crystal; system; method; remark; largest change in C-N bond length on adsorption [Å]
SiH2(NHtBu)2 adsorbed on hydroxylated wurtzite ZnO(0001), with 5.6 bridging OH per nm²; 0.69 intact molecules per nm²; r2SCAN+rVV10; "the slab has an unscreened polarization field; a bond of the surface opens"; 0.045